First-principles data

* NaLi2TaO4 (space group I-42m): r2SCAN shifted to the HSE06 gap static index of refraction (electronic only) 1.76, ε_inf 3.09, refractive index n (λ = 589 nm) 1.78, Δn(λ → ∞) 0.000, birefringence value (Δn) at λ = 589 nm 0.001, Abbe number 47
* Sr2GaGeP (space group No. 11): r2SCAN+rVV10 Vzz at the Ga nucleus 13.6 ×10²¹ V/m², Ga-site field-gradient asymmetry parameter 0.29, magnitude of the Ga quadrupole coupling constant 56.1 MHz, Ga NQR frequency ν_NQR (highest line) 28.4 MHz, Vzz at the Ge nucleus -3.10 ×10²¹ V/m², Ge-site field-gradient asymmetry parameter 0.97
* Mg3RhPd2In3 (space group P-62m): r²SCAN spectral width of the hyperbolic regime 0.00 eV, ⟨ε2^inter⟩ (800–2500 nm) 36
* ScCo5 (space group F-43m): r²SCAN N_3d(EF) of Sc in states/(eV·Sc atom) 0.30, N_3d(EF) of Co in states/(eV·Co atom) 0.88
* CsSrAsS4 (space group No. 11): r2SCAN+rVV10 shifted to the HSE06 gap static index of refraction (electronic only) 2.07, ε_inf 4.27, refractive index n (λ = 589 nm) 2.14, Δn(λ → ∞) 0.057, birefringence value (Δn) at λ = 589 nm 0.071, Abbe number 18
* K6VP4 (space group P63mc): HSE largest magnitude of the magnetisation integrated over one V-centred atomic sphere 0.35 μB, largest magnitude of the magnetisation integrated over one P-centred atomic sphere 0.19 μB
* Sc2CuAl (space group No. 123): r²SCAN resistivity–mean free path product along the worst axis 14.2 ×10⁻¹⁶ Ω m²
* BaYCuTe2Se (space group Cmcm): r2SCAN+rVV10 shifted to the HSE06 gap computed absorption threshold measured from the band-gap energy 0.62 eV, threshold energy for direct absorption of 10 per micrometer 2.97 eV, coefficient of direct absorption for 589 nm light 2.2 per μm, theoretical maximum power conversion efficiency of a 0.5 μm thick solar cell from direct absorption 15.4 %
* MnNi6As (space group No. 123): r²SCAN Vzz at the Mn nucleus -0.78 ×10²¹ V/m², Mn-site field-gradient asymmetry parameter 0.00, magnitude of the Mn quadrupole coupling constant 6.21 MHz, Mn NQR frequency ν_NQR (highest line) 1.86 MHz, Vzz at the As nucleus -1.76 ×10²¹ V/m², As-site field-gradient asymmetry parameter 0.00
* Mg2Ir2Si (space group No. 71): r²SCAN heat of formation -0.63 eV/atom
* PdAu2Bi2 (space group No. 12): r²SCAN Drude plasma frequency 4.76 eV, RMS Fermi velocity 6.57 ×10⁵ m/s, resistivity–mean free path product (ρλ) 15.1 ×10⁻¹⁶ Ω m², ħω_p,min 4.25 eV, ωp,max 5.17 eV, ρ0λ along the best axis 12.8 ×10⁻¹⁶ Ω m²
* SrNiRhAl5 (space group No. 44): r²SCAN magnitude of the Ni quadrupole coupling constant 7.12 MHz, Ni NQR frequency ν_NQR (highest line) 3.83 MHz, Vzz at the Rh nucleus -0.90 ×10²¹ V/m², Rh-site field-gradient asymmetry parameter 0.57